r²SCAN run on Zr2InC MAX phase (remark: doubtful: it includes the strain energy of another functional's geometry) finished: enthalpy of formation = -0.86 eV atom⁻¹
r²SCAN run on Cu2Sb-type manganese aluminum germanide(001) slab, t_film = 17.5 Å finished: net spin moment = 0.91 μ_B/atom